Simulation summary

V_O near the m-HfO2(001)/a-SiO2 interface (at a depth of 4.6 Å in amorphous SiO2 from interface 2, 2-fold coordinated by Si) was studied in DFT-HSE06 (remark: one site in one model; not converged with the cell's size; this method missed its lab check), where its +2/0 transition energy with respect to the valence-band top of monoclinic HfO2 equals 1.64 eV, its (+2/0) CTL below the CBM of m-HfO2 equals 4.04 eV, its Fermi level above the amorphous SiO2 VBM at which charge states +2 and 0 have equal formation energy equals 2.24 eV and its energy from the +2/0 transition level up to the amorphous SiO2 CBM equals 5.23 eV.